compound; space group; system; method; remark; result
α-Al2O3; R-3c; Mg on Al's site next to Zr on Al's site, in its lowest form at each charge; DD-r²SCAN; "the supercell may bias an open shell's anisotropy; not checked against measurements"; "lowest principal value of the elastic dipole (positive if it expands the crystal) (charge +1, Fermi level at the valence band top) 24.8 eV; middle principal value of the elastic dipole (positive if it expands the crystal) (charge +1, Fermi level at the valence band top) 26.3 eV; highest principal value of the elastic dipole (positive if it expands the crystal) (charge +1, Fermi level at the valence band top) 29.5 eV"
Sb-for-Si substitution at the coincidence interface of Ta-terminated TaN(0001) (WC structure type) on Pnma NiSi(010); -; one solute atom per 1.42 nm², matched at 5:19 surface cells, rotated by 7.4°, TaN strained by 3.5% and -3%; RPBE; "the same calculation in r2SCAN missed its lab check; an idealized interface, with no sites tried inside the TaN; the conductor would break within itself first"; Rice-Wang change in the work of separation per solute atom (negative if embrittling) (solute on the NiSi fracture surface) -1.58 eV
surface-fluorinated monoclinic HfO2(001) bearing 7.6 bridging fluorine atoms per square nanometer; -; "C atom (bonded to H, 2 C and Hf; one of 5 alike) of intact adsorbed HfCp(NMe2)3, coverage 0.95 per nm²"; HSE06 ΔSCF on r²SCAN+rVV10 geometries; "not checked against measurements; one of several forms of this termination; the surface is metastable, as it has a lower form"; core-level C 1s binding-energy shift (relative to C bonded to H, 2 C and Hf in gaseous HfCp(NMe2)3) 0.16 eV
layered hexagonal (held flat) AlN with Mg on 8.33% of the cation sites and Si on 8.33% of the cation sites; -; clamped to the wurtzite phase's (0001) plane at -2% biaxial strain, one quasi-random Al40Mg4Si4N48 cell; r²SCAN+rVV10; -; "effective coordination number of N 3.3; mean bond length of N 1.777 Å"